Computed values

| Formula | System | Functional | Remark | Length of the new Sn-O bond in the product [Å] | Length of the new H-O bond in the product [Å] |
|---|---|---|---|---|---|
| hydroxylated rutile SnO2(110) with 4.7 on-top OH and 4.7 bridging OH per square nanometre | reaction O-SnMe3* + H2O → O-SnMe2(OH)* + CH4 (co-reactant's ligand exchange; following O-H* + SnMe4 → O-SnMe3* + CH4; the grafted Sn is bonded to one O of the surface), in-plane supercell area 1.29 nm² | r²SCAN+rVV10 | other bonds change too; sensitive to the slab's thickness | 1.99 | 1.04 |